First-principles data

According to hybrid DFT (HSE06), Sb12SiO20 (space group I23, No. 197) has a theoretical electronic band gap of 3.40 eV.
At the Boltzmann equation in PET-MAD, on a structure that the potential relaxed and DFT didn't level, Al2AuKTe4 (space group C2/c, No. 15) (temperature: 300) shows a ratio of coherences' conductivity κC to total lattice thermal conductivity at 300 K (Boltzmann equation, machine-learned force field) of 42.41 %, a 4-phonon scattering normalised by total scattering for heat-transporting modes at 300 K (phonon Boltzmann equation, MLFF) of 13.5 %, a phonon mean free path at 50% cumulative lattice thermal conductivity at 300 K (BTE, machine-learning potential) of 20.9 nm, a lattice thermal conductivity along the a axis at 300 K from the Boltzmann transport equation with a machine learning interatomic potential of 0.30 W m⁻¹ K⁻¹, a MLIP-based phonon thermal conductivity in the b direction at 300 K from Boltzmann transport theory of 0.28 W m⁻¹ K⁻¹ and a κL along c at 300 K (MLIP-BTE) of 0.24 W m⁻¹ K⁻¹.
According to r2SCAN+rVV10, NaSbTe2 (space group R-3m, No. 166) has a formation energy of -0.53 eV/atom.
According to DFT (r2SCAN), NiZrH3 (space group Cmcm, No. 63) has a majority-minus-minority spin polarisation of the current of 0.00 %, a lowest plasma frequency ωp along any direction of 3.47 eV, a maximum plasma frequency over all directions of 4.38 eV, a bulk resistivity times mean free path, ρ0λ of 14.4 10⁻¹⁶ Ω m², a best-axis ρλ product of 11.9 10⁻¹⁶ Ω m² and a highest ρλ among the transport axes of 17.8 10⁻¹⁶ Ω m².